Simulation summary

non-crystalline Te$_{0.53}$Sb$_{0.29}$Ge$_{0.18}$ was studied in r2SCAN with HSE06's shift (remark: a learned potential made the glass; this method failed a lab check: Tauc gap, between like materials), where its calculated Tauc bandgap E$_{g}$ equals 0.510 eV.
non-crystalline aluminum silicon oxynitride (Si/(Al+Si) = 0.39, N/(N+O) = 0.12) was studied in r2SCAN with HSE06's shift (remark: a learned potential made the glass), where its calculated Tauc bandgap E$_{g}$ equals 5.54 eV and its RI at 633 nm equals 1.659.